Computed values

- TiPdAu$_2$ in Pmmn: r2SCAN meta-GGA energy of formation -0.5 eV/atom
- Y$_7$In$_8$AlTe$_{16}$ in R-3m: HSEsol energy of formation -1.0 eV/atom
- Ca$_6$TiO$_8$ in Fm-3m: HSE06 hybrid DFT energy of formation -3.1 eV/atom
- LiYSc$_2$Te$_4$ in I4/mmm: r2SCAN+rVV10 energy of formation -1.4 eV/atom
- Co$_2$Sn$_3$S$_3$ in R-3: r2SCAN meta-GGA energy of formation -0.4 eV/atom
- Sr$_2$DyTaO$_6$ in P2$_1$/c: r2SCAN meta-GGA energy of formation -3.5 eV/atom
- Cu$_2$ZnGeTe$_2$S$_2$ in C2: r2SCAN meta-GGA energy of formation -0.4 eV/atom
- Fe$_3$Co$_4$Si in I4/mmm: r2SCAN meta-GGA energy of formation -0.3 eV/atom
- AgCuIn2Te4 in I-4: HSE06+D3 energy of formation -0.3 eV/atom
- La$_4$Mg$_7$Ge$_6$ in C2/m: DFT (PBEsol) energy of formation -0.6 eV/atom
- HfTiRe in Imma: r2SCAN meta-GGA energy of formation -0.4 eV/atom
- ErMnSi in Pnma: r2SCAN meta-GGA energy of formation -0.7 eV/atom
- Zr$_3$InS in Cmcm: r2SCAN+rVV10 energy of formation -1.0 eV/atom
- Cd$_2$SiAs$_4$ in Pnma: r2SCAN meta-GGA energy of formation -0.2 eV/atom
- Zr$_2$PdSb$_3$ in P-4m2: r2SCAN meta-GGA energy of formation -0.7 eV/atom
- Sc$_5$Sb$_4$Se in Immm: r2SCAN meta-GGA energy of formation -1.3 eV/atom